Simulation summary

MoSc₄Si₃ in I4/mcm by r²SCAN -> Sc-3d N(E_F) per eV per Sc atom 0.90, Mo-4d N(E_F) per eV per Mo atom 1.03, Si-3p N(E_F) per eV per Si atom 0.14
RbFe2SnBr8 in P1 by r2SCAN+U+rVV10 shifted to the HSE06 gap -> theoretical absorption onset relative to the band gap 0.05 eV, photon energy at which the direct absorption coefficient reaches 10 μm⁻¹ 2.99 eV, direct absorption coefficient at 589 nm 0.72 per μm, theoretical maximum power conversion efficiency of a 0.5 μm thick solar cell from direct absorption 17.3 %
Fe₂NiU in P4/mmm by r²SCAN -> ⟨ε_2^inter⟩ (800–2500 nm) 37
Cu₂Na₂S₃ in C2/m by r²SCAN -> intraband plasma frequency 1.93 eV, √⟨v_F²⟩ 2.08 ×10⁵ m/s, resistivity–mean free path product (ρλ) 29.2 ×10⁻¹⁶ Ω m², ħω_p,min 1.11 eV, highest plasma frequency ω_p in any direction 2.81 eV, figure of merit ρλ along the optimal transport axis 14.2 ×10⁻¹⁶ Ω m²
Mn2F7 in C2/c by r2SCAN+U+rVV10 -> effective electron mass at 22° to the [101] direction 0.31 m₀
Ca₂GePd in Amm2 by r²SCAN -> formation enthalpy -0.70 eV atom⁻¹
SrZnSb2 in P4/nmm by r2SCAN+rVV10 -> nearest-neighbour bond length d(Zn–Sb) 2.75 Å, shortest Sb–Sb distance 3.10 Å, nearest-neighbour bond length d(Sr–Sb) 3.41 Å
C14H10BrNS in P-1 by r2SCAN+rVV10 -> energy offset between the first and second valence bands 0.00 eV
S₂SmTl in R-3m by r2SCAN+rVV10 -> energy offset between the first and second valence bands 1.07 eV
AgGeSeTe in P4mm by r2SCAN+rVV10 -> absorption cross section per unit volume of a small sphere in water from 400 to 700 nm 14 μm²/μm³, absorption cross section per unit volume of a small sphere in water from 700 to 1350 nm 9.3 μm²/μm³
Ga₅MgZn₄ in C2/m by r²SCAN -> V_zz at the Mg nucleus 1.14 ×10²¹ V/m², quadrupole asymmetry parameter for magnesium 0.20, Mg quadrupolar coupling magnitude 5.46 MHz, highest Mg NQR frequency 1.63 MHz
Br₆GaNpTl in P4₂nm, 237Np Mössbauer spectrum by r²SCAN -> chemical isomer shift of neptunium with respect to NpAl₂ 0.00 mm/s
SSe₂Ti₂ in R-3m by HSE -> theoretical band gap 0.00 eV
Li₂Nb₄O₁₁ in C2/m by r2SCAN with spin–orbit coupling -> valence-band spin-splitting energy 0.00 meV, spin-splitting parameter α of the valence band 0.00 eV Å, conduction band spin-splitting energy 0.00 meV, CB spin-splitting coefficient α 0.00 eV Å
C12H19NO6 in P21 by HSE -> theoretical band gap 5.09 eV
Au₈InMg₂ in Immm by r²SCAN -> formation enthalpy -0.30 eV atom⁻¹